DFT results

According to r²SCAN+rVV10, CdZr(AsO4)2 (C2/m) has a ΔHf of -2.00 eV atom⁻¹.
At the r²SCAN level, α-Th shows a ΔHf of 0.00 eV atom⁻¹.